DFT results

At the r²SCAN level, Fe substituting for Pt in Ca2Pt3Sn (R-3m) (1 in 12) (remark: doubtful: it includes the strain energy of another functional's geometry) shows a substitution energy of 1.69 eV.
According to GGA-PBEsol, the LiTiFePt(110) surface (F-43m) (6.2 Å thick film) has an average nearest-neighbor distance ⟨dNN⟩ of 2.501 angstrom, a slab thickness between the outermost nuclei of 5.972 angstrom and a minimum atomic pair distance r_min of 2.432 angstrom.
At the SG4 level, a Ni atom occupying an Ag lattice site in Ti3AgCu4 (Pmm2) (1 of 4 replaced) shows a density of states within about 0.4 eV of the Fermi energy of 0.838 states/eV per atom.
According to HSE, a (10-10) film of Mg6MnGa2 (about 14 Å thick (on the ordered crystal's own axes), with Al for the outermost Ga) has a net magnetic moment μ of 0.46 μ_B/atom.